Simulation summary

## LaPt₂Ga₂ (P4/nmm)
HSE06 results
lowest zone-center optical phonon frequency (negative if imaginary): 53.50 cm^-1

## MnCu₅P (P4/mmm)
PBEsol results
theoretical band gap: 0.0 eV

## Au₂Ag₆Bi (Immm), external pressure of 1.5 GPa
r²SCAN results
remark: doubtful: the k-mesh, or the interpolation on it, may be too coarse
unit cell dimension a: 3.077 angstrom
b-axis lattice constant: 8.861 angstrom
unit-cell parameter c: 12.23 angstrom
first-shell Bi bond distance (max.): 3.077 angstrom

## Ag₇Al (Fmmm), +4.5% [010]/[100] shear strain
SevenNet-0 (machine-learned potential) results
E_strained − E_unstrained: 2.284 meV/atom
shear stress: 0.959 GPa

## Cu2Fe5Pd (Imm2)
SevenNet-0 (machine-learned potential) results
volume: 12 Å³ per atom

## Al₂SSe₂ (I4₁md)
PBEsol+SOC results
theoretical lowest direct band-gap energy E_dir: 2.513 eV

## Rb2AgAuCl5F (Fmm2)
r²SCAN results
orientationally averaged effective hole mass (harmonic average): 0.536 mₑ

## Ru2Rh2Co (R3m)
r²SCAN results
N(E) within ~0.2 eV of EF: 1.045 states/eV per atom
degree of spin polarisation around EF: -15.76 %
largest atomic spin magnetic moment: 2.006 μ_B

## C₂H₆Zn (P2₁/c), external pressure of 8 GPa
mTASK results
orientationally averaged effective hole mass (harmonic average): 1.425 mₑ

## Ta₂AuAl (I4/mmm)
GW (G0W0 from PBEsol) results
theoretical band gap: 0.0 eV

## NpCr₂Ge₂ (I4/mmm)
rMS-RPBEl results
formation enthalpy: 0.0 eV per atom

## LaYTa₂O₈ (P2)
SevenNet-0 (machine-learned potential) results
formation enthalpy: -3.3 eV per atom